Calculated properties

Compound & Symmetry & Case & Theory & Result \\
\hline
dhcp Al & P63/mmc & - & LDA & density of states within about 0.2 eV of the Fermi level 0.405 states/eV per atom; mean Fermi velocity 12.70 10⁵ m/s \\
Ba$_{2}$GeSi & - & (010)-oriented slab, about 8 Å thick (on the ordered crystal's own axes), with As for the outermost Si & PBE+D3(BJ) & density of states within about 0.2 eV of the Fermi level 0.817 states/eV per atom \\
ReTe2 & Pa-3 & (110) surface, 6.9 Å film & PBE & density of states within about 0.2 eV of the Fermi level 1.044 states/eV per atom \\
MgY$_{2}$C$_{2}$(11$\bar{2}$0) & #187 & 3.7 Å film & r²SCAN & density of states within about 0.2 eV of the Fermi level 0.495 states/eV per atom \\